## CoCuSn2 [Pnnm]
WC results
remark: without LO-TO splitting
highest Γ-point phonon frequency: 272 cm-1